Crystal	Space group	Theory	E_f [eV atom⁻¹]	expt.
LiNiGa₂	Fm3̄m, cubic	r2SCAN+rVV10	-0.39	-
CaV₂O₆	I4mm, tetragonal	HSE	-2.54	CaV2O6 (C2/m): formation enthalpy -2329.3 kJ/mol (single crystal, 298 K)